Simulation summary

We ran r²SCAN on B₂N₂Se (P1) and found that its magnetization M is 0.0 Bohr magnetons per atom.